{"formula": "C2H4 on the Al/Sc-terminated (111) surface of Al3Sc", "xc": "r²SCAN+rVV10//rev-vdW-DF2", "remark": "the same calculation in rev-vdW-DF2 missed its lab check", "adsorption energy E_ads (negative = bound) [eV]": -1.14, "E_f (vs. CH4(g), H2(g)) [eV]": 1.47}
{"formula": "polar orthorhombic (Pca21) ZrO2 with Ba on 3.12% of the cation sites and compensating vacancies on 1.56% of the O sites", "case": "clamped to the polar phase's (001) plane at +3% biaxial strain, in its own lowest orientation, one quasi-random Zr31BaO63 cell", "xc": "PBEsol", "remark": "not checked against measurements", "smallest of the three pseudocubic lattice parameters [angstrom]": 4.966, "intermediate pseudo-cubic cell parameter [angstrom]": 5.204, "largest pseudocubic lattice parameter [angstrom]": 5.434}
{"formula": "interstitial O atom in a stack of amorphous Al2O3 between two Mo(110) electrodes, with 6.2 excess O atoms per nm²", "case": "z = 6.2 Å from the electrode's outer plane, interface 1, within a-Al2O3, 8.9×10¹³ cm⁻²", "xc": "r2SCAN", "remark": "one site in one model", "charge state q(EF = EF,electrode) [e]": -2, "electrons donated by the defect to the electrode (Bader)": -0.86, "Q_Bader(O) [e]": -1.72, "d_min of the O atom (bond to Al) [angstrom]": 1.73}
{"formula": "Al", "sg": "Fm-3m", "case": "H-S pair (interstitial H and S off-centre on a vacant Al site), 108-site supercell, 4.40 Å apart, sharing 1 host neighbour, H beside 4 Al, S beside 4 Al", "xc": "r2SCAN", "distance of the sulfur atom from its nominal lattice position [angstrom]": 0.67}
{"formula": "the reaction 3 Ir(CH2CHCH2)3(g) + 5/3 Si3H8(g) → Ir3Si5(s) + 9 CH3CHCH2(g) + 13/6 H2(g)", "xc": "r²SCAN+rVV10//rev-vdW-DF2", "remark": "this method missed its lab check, putting depositions too far uphill", "ΔE_elec of reaction [eV]": -13.43, "reaction free energy at 200 °C with each gas at 1 bar [eV]": -17.81, "reaction free energy at 300 °C with each gas at 1 bar [eV]": -18.80, "reaction free energy at 400 °C with each gas at 1 bar [eV]": -19.76}
{"formula": "an O vacancy with added H near the interface of amorphous SiO2 on amorphous InGaZnO4", "case": "3.3 Å into the amorphous InGaZnO4 from interface 1", "xc": "HSE06", "remark": "one site in one model; includes a wider rearrangement of the stack; a lower structure may be missing; the passivant doesn't stay bonded at the defect; its depth differs with its charge; not checked against measurements", "hydrogen binding energy (positive when bound, relative to the free atom) for EF at the top of the valence band of amorphous InGaZnO4 [eV]": 5.12, "binding energy with respect to atomic H (positive = exothermic binding) at EF = EV + Eg/2 of amorphous InGaZnO4 [eV]": 3.81, "energy required to remove the H atom to a free atom, with the Fermi level at the CBM of amorphous InGaZnO4 [eV]": 2.50}
{"formula": "tetragonal (P42/nmc) Hf0.5Zr0.5O2 with Ce on 6.25% of the cation sites", "case": "clamped to the polar phase's (111) plane at -2% biaxial strain, in its own lowest orientation, one quasi-random Hf15Zr15Ce2O64 cell", "xc": "r²SCAN+rVV10", "remark": "this method missed its lab check; the tetragonal cell is distorted, and is tetragonal only on average", "energy relative to the polar orthorhombic Pca2_1 film [meV per formula unit]": 14.9}
{"formula": "Pd2Al3", "sg": "P-3m1, #164", "case": "randomly distributed Pd vacancies, concentration 15% on the palladium sublattice, 6.0 per 100 sites overall", "xc": "PBEsol", "g(EF), electronic density of states per atom at the Fermi level [states/(eV atom)]": 0.28}
{"formula": "wurtzite CdSe", "case": "H in an interstitial position, using elemental reference phases for the atomic chemical potentials", "xc": "r²SCAN+rVV10 with HSE06 band edges", "remark": "not checked against measurements", "energy of defect formation with the Fermi level at the gap centre [eV]": 0.68, "favoured charge state with the Fermi energy at the middle of the band gap [e]": 1}
{"formula": "RhO(CH2CHCH2)* → Rh(CH2CHCH2)* + O* on Rh(211)", "xc": "optB88-vdW//rev-vdW-DF2", "remark": "this method puts whole depositions too far uphill", "ΔE_rxn (species adsorbed separately) [eV]": -0.19}
{"formula": "amorphous In-Ga-Zn oxide (In:Ga:Zn = 2:1:3)", "case": "O atom (bonded to 1 In and 2 Zn; 2.77 Å from the defect) at interstitial H (charge -1; as H on metal; nearest metals Zn at 1.7 Å, In at 2.0 Å, Zn at 3.0 Å, In at 3.0 Å and Zn at 3.5 Å)", "xc": "LAK on r²SCAN geometries", "remark": "such values missed their lab check; a learned potential made the glass; usually not the lowest form at this charge", "¹⁷O quadrupolar coupling constant C_Q [MHz]": 5.04}
{"formula": "Si-site Ti at the Σ11 symmetric tilt grain boundary with (113) boundary plane and [1-10] tilt axis in fluorite CoSi2", "case": "0.94 nm² per solute atom", "xc": "r2SCAN", "remark": "not checked against measurements", "min E_seg vs. substitutional solute in bulk CoSi2 (E_seg < 0: segregation favored) [eV]": -0.61}
{"formula": "hydroxyl-terminated α-Al2O3(0001) at a bridging OH coverage of 15.3 nm⁻²", "case": "surface Al atom (bonded to 5 O; 1.4 Å below the adsorbate-free surface's top heavy atom) beside intact adsorbed BCl3, adsorbed at an areal density of 0.73/nm²", "xc": "r²SCAN+rVV10", "remark": "a bond of the surface opens", "length of the shortest aluminum–oxygen bond [angstrom]": 1.79, "longest Al–O bond length [angstrom]": 1.89}
{"formula": "single ruthenium adatom at the B-type step edge, with its triangular microfacet, on copper (111)", "xc": "RPBE", "remark": "the same calculation in r2SCAN+rVV10 missed its lab check on barriers; the adatom is metastable, as it's lower once it enters or rearranges the surface", "Ed on the upper terrace (hop mechanism) [eV]": 0.029, "hop barrier for an adatom attached at the step's foot, moving along the step [eV]": 0.412, "hopping barrier for interlayer transport down the step, measured from the upper-edge site [eV]": 0.756, "Ehrlich-Schwoebel (ES) barrier, hopping mechanism, as descent saddle minus terrace saddle [eV]": 0.664, "Eex for descent of the step (from the upper edge) [eV]": 0.008, "Schwoebel barrier for exchange at the step edge (descent saddle less terrace saddle) [eV]": -0.084}
{"formula": "diamond cubic Si", "sg": "Fd-3m", "case": "Pt on Si's site next to interstitial O, charge -1, spin 1/2, about Cs symmetry, nucleus: Si with 1 Pt at 2.34 Å and 3 Si at 2.34 to 2.36 Å, 2.34 Å from the atom with the most spin, mean of 2 alike", "xc": "DD-PBE0 on HSE06 geometries", "remark": "sensitive to the k-mesh", "net unpaired spin inside the atomic Voronoi polyhedron [electrons]": 0.140}
{"formula": "a Si dangling bond (backed by three Si) near the interface of HfO2/SiO2 on Si(001) (model 2)", "case": "0.8 Å into the Si from interface 1, the upper (001) face of Si against SiO2", "xc": "TASK", "remark": "one site in one model; shallow levels aren't counted", "equilibrium trap charge state with EF at Ev of Si [e]": 0.00, "charge state of lowest formation energy at the Si conduction band minimum [e]": -1}